First-principles data

At the PBE level, the (001) surface of rock-salt ScP in Fm-3m (8.0 Å film) shows a calculated bandgap energy of 0.00 eV. Experimentally, bulk ScP (Fm-3m) has a band gap of 1.1 eV (p to d gap).

At the optB88-vdW level, a two-dimensional crystal of GeSb₂S₂Te₂ in R3m (1L nanosheet) (remark: doubtful: it includes the strain energy of another functional's geometry) shows a ΔH_f of -0.20 eV/atom.